potassium lithium selenide (KLiSe) in Pnma by CAM-B3LYP → theoretical E_gap 6.3 eV
calcium gallium silicide (CaGa2Si2) in P-3m1, lattice fixed to that of LaGa2Si2 by HSEsol+SOC → theoretical E_gap 0.0 eV
CGe2Si5 in P3m1, [11-20], [1-100] shear strain component = +2.25% by rSCAN → theoretical E_gap 0.0 eV
ordered Cd0.375Zn0.625S in P3m1, lattice fixed to that of Mg3Zn5S8 by hybrid DFT (HSE06) → theoretical E_gap 2.6 eV
MgCN2 (magnesium cyanamide) in P6_3/mmc by hybrid DFT (HSE06) → theoretical E_gap 5.0 eV
cobalt hafnium silicide (Co2HfSi2) in I4/mmm, +0.75% equibiaxial strain in (100) by r2SCAN+rVV10 → theoretical E_gap 0.0 eV
InCuSb2 in P2/m, on the lattice of InAuSb2 by hybrid DFT (HSE06) → theoretical E_gap 0.0 eV
wulfenite (lead(II) molybdate) in I4_1/a, under an applied pressure of 3 GPa by B3LYP → theoretical E_gap 4.2 eV